Q: What does Meep, on r²SCAN+U give for TiNb2O3 (P4/mmm) (gap: HSE06, wavelength: 310, period: 100, width: 30, height: 150)?
A: The polarization contrast ratio of the wire grid at a wavelength of 310 nm is 17.9 dB and the optical transmittance of the wire grid at a wavelength of 310 nm is 54 %.